[ωB97M-V/C-PCM//B3LYP-D4] bond-cleaving attack of HF, accompanied by HCl, on the Si–N bond of the Si3N4 cluster model Si(NHSiH3)(NH2)2-NHSiH3 in water, with 3 extra water molecules treated explicitly, 1 mol L⁻¹ preassembled etchant, via an associative pathway (remark: this method missed its lab check): Gibbs energy of the reactant complex relative to the separated reactants (25 °C) = -38.3 kJ/mol, Gibbs energy of the first transition state relative to the separated reactants (Si-F forms, 25 °C) = -11.9 kJ/mol, Gibbs energy of the first intermediate relative to the separated reactants (adduct, 25 °C) = -115.7 kJ/mol, Gibbs energy of the second transition state relative to the separated reactants (Si-O forms, 25 °C) = -71.2 kJ/mol, Gibbs energy of the second intermediate relative to the separated reactants (adduct, 25 °C) = -75.7 kJ/mol, Gibbs energy of the third transition state relative to the separated reactants (2 H transfers, 25 °C) = -63.0 kJ/mol
[r2SCAN on r2SCAN+rVV10 geometries] 7-cation-layer free-standing (0001) slab of hexagonal wurtzite ZnO (P63mc), 2×2 cell, 2 OH⁻ on the positive face and 2 H⁺ on the negative face, 1 Mg substituting Zn per 36 Å² cell, dopants in the outermost cation layer of the positive face (remark: not checked against measurements): solution energy (taking up rock-salt MgO and giving off wurtzite ZnO) = -0.060 eV per Mg
[r2SCAN molecular dynamics] restructured amorphous Si3N4 with fluorine and NH, one impact of a neutral 50 eV Ar atom, incident at 55° from the normal, on a line that passes 0.90 Å from H 0.7 Å above the top and 0.89 Å from N at the top, slab at 0 K (remark: one trajectory, not a mean; a learned potential made the glass): greatest recoil energy of any of the slab's N atoms = 11.81 eV, greatest recoil energy of any of the slab's F atoms = 3.10 eV, greatest recoil energy of any of the slab's H atoms = 2.32 eV
[GGA-PBEsol] fluorite CaF2, migration of the O interstitial, path: the lowest for long-range travel, charge 0 (remark: not checked against measurements): migration barrier = 0.18 eV
[HSE] beta-Ga2O3 (C2/m), Sn_Ga–Li_Ga complex, charge +1, spin 1, on the Ga site with 4 O at a mean 1.84 Å and the Ga site with 6 O at a mean 2.00 Å, about Cs symmetry, nucleus: Ga with 4 O at 1.81 to 1.89 Å, 1.89 Å from the atom with the most spin, mean of 2 alike: net spin on the atom (in its Voronoi cell) = -0.006 electrons, net s spin on the atom (in its PAW sphere) = -0.005 electrons, net p spin on the atom (in its PAW sphere) = -0.010 electrons, net d spin on the atom (in its PAW sphere) = 0.005 electrons
[one-shot HSE06 on r2SCAN+rVV10 orbitals and geometries] unsupported 5-cation-layer Hf0.5Zr0.5O2 (211) slab cleaved from the antipolar Pbca phase, orientation given for a 10.0 Å × 5.2 Å × 5.1 Å cell, alternating hafnium and zirconium planes, biaxial strain ε = -3%, bare surfaces (remark: not checked against measurements; the k-mesh can miss a band edge): electron affinity (from the bulk band edge, face with the higher vacuum level) = 2.73 eV, electron affinity (from the bulk band edge, face with the lower vacuum level) = 2.07 eV
[r2SCAN+rVV10] HfO2 (polar orthorhombic Pca2₁) doped with Tb on 12.5% of the cation sublattice and charge-balanced by vacancies on 3.12% of O sites, unstressed, a single quasi-random Hf28Tb4O62 supercell, uniform P reversal in which polar and spacer layers trade places (remark: not checked against measurements): switching barrier = 50.4 meV per formula unit, energy of the reversed state relative to the start, with the dopants left in place = 43.5 meV per formula unit, spontaneous polarization (half the charge switched along c) = 43.0 μC/cm²
[PBEsol on rescaled r2SCAN geometries] ZrSi2 (Cmcm), Cl bound to the Si vacancy, energetically most favorable Si site, Cl adjacent to 10 Si and 4 Zr, including the cost of creating the vacancy, relative to gas-phase Cl2 and elemental Si (remark: not checked against measurements): solution energy (without zero-point energy) = 1.34 eV, solution energy (with zero-point energy from r2SCAN) = 1.35 eV
[r2SCAN+rVV10] pyridine adsorbed on bare diamond(100), with symmetric dimers (2×1), molecularly adsorbed at 0.99 per nm²: shortest bond from adsorbate C to surface C = 1.55 Å, largest change in C-C bond length on adsorption = 0.183 Å, largest change in C-N bond length on adsorption = 0.120 Å
[r²SCAN] CoSi (P2_13), unsupported 0.62-nm-thick nanosheet with (110) faces, made, 12 atomic layers, Si-terminated on both faces and cut 0.58 Å above the next Co/Si layer, with an ordered Cl adlayer of 3.7 atoms/nm² on the top face (remark: magnetic here, unlike the bulk, perhaps spuriously): relaxed interlayer spacing (layers 1 and 2 from the top) = 0.457 Å, relaxed interlayer spacing (layers 2 and 3 from the top) = 0.647 Å, relaxed interlayer spacing (layers 3 and 4 from the top) = 0.240 Å
[r²SCAN] a-InGaO (In:Ga = 1:2), Ga atom (bonded to 4 O at 1.83 to 1.91 Å), quenched sample no. 7, free of defects (remark: such values missed their lab check; a learned potential made the glass): quadrupole coupling C_Q of ⁷¹Ga = 16.6 MHz, field-gradient asymmetry η = 0.68
[HSE06-D3(BJ) on r2SCAN+rVV10 geometries] two parallel WSi2N4 layers in the registry midway between AbBcBbA BcCaCcB and AbBcBbA CaAbAaC, strain: -4% biaxial, stacking order: bottom → top, anions: uppercase (remark: not checked against measurements; sensitive to the layer spacing, which this method didn't relax): energy relative to AbBcBbA BcCaCcB stacking = 14.14 meV per unit cell
[RPBE//rev-vdW-DF2] reaction Ru(C6H6)(chd)* → Ru(cyclo[CH2CHCHCHCHCH])(C6H6)* + H* on Ru(0001) precovered with 7.5 CO per nm², 1.59 nm² cell, chd: 1,3-cyclohexadiene: energy of the transition state less that on the clean surface, both relative to the gas = 0.19 eV
[r2SCAN-D4//ωB97X-D3(BJ)] gas-phase oxidative addition of H2S to RhCl(PF3) to form RhH(SH)Cl(PF3) (remark: the same calculation in ωB97M-V missed its lab check on transition metals' reaction enthalpies): reaction enthalpy at 298 K = -153.4 kJ/mol
[rev-vdW-DF2//r2SCAN+rVV10] Si(100)-2×1 slab with one OH on every dimer atom on one side of the row and one H on every dimer atom on the other, reaction O-H* + O-InMe2* → (O)2InMe* + CH4 (later ligand exchange; following O-H* + InMe3 → O-InMe2* + CH4; the grafted In is bonded to one O and one OH of the surface), lateral cell size 1.18 nm² (remark: not checked against measurements): reaction energy (to the separated products) = -0.01 eV, reaction energy (to the adsorbed products, before desorption) = -0.18 eV, desorption energy of the gaseous product = 0.16 eV
[RPBE//rev-vdW-DF2] reaction Al(N(CH3)2)(Cp)* → Al(N(CH3)2)* + (Cp)* on Al-terminated D023-ZrAl3(110): activation barrier from the adsorbed reactant = 0.51 eV